DFT results

At the PBE level, InAl3N4 (space group Pm, monoclinic) (on the lattice of GaAl3N4) shows a directionally averaged hole effective mass (harmonic mean) of 0.779 mₑ. According to LDA, Ga3AlN4 (space group Cm, monoclinic) (+3% biaxial strain in the (100) plane, other dimensions held) has a directionally averaged hole effective mass (harmonic mean) of 0.456 mₑ, an energy relative to the unstrained structure of 28.81 meV/atom and a mean in-plane stress (negative in compression) of 13.13 GPa.